According to transition-state theory on rev-vdW-DF2//r2SCAN+rVV10 (no better than guessing on published processes), the initial uptake of tetrakis(dimethylamido)hafnium after the inhibitor N,N-dimethylaniline (100 Pa; a layer with a one-molecule gap in each cell wherever it stays) on clean W(110) surface versus an a-HfO2 surface with 6.7 OH groups per nm² (10 Pa precursor partial pressure) (remark: this method missed its lab check on sticking probabilities; first steps on ideal surfaces, not a film's selectivity; one patch of a glass that a learned potential made; this approach missed its lab check on selectivity; uptake on W(110) is rough) has a log10 of the uptake rate ratio of W(110) to HfO2 at 150 °C of -5.4, a log10 of the uptake rate ratio of W(110) to HfO2 at 250 °C of -6.5 and a log10 of the uptake rate ratio of W(110) to HfO2 at 350 °C of -6.9.